{"compound": "decomposition of surface-bound CH3CH2I to surface-bound CH3CHI and H on Ru(0001) with 5.9 coadsorbed CH3 per nm²", "system": "supercell area of 1.02 nm²", "method": "rev-vdW-DF2", "remark": "this method missed its lab check on clean surfaces' barriers; an adsorbed state may be short-lived; the barrier may be too high, as the path starts above the reactants' lowest state", "reverse activation energy relative to the separately adsorbed products [eV]": 0.74}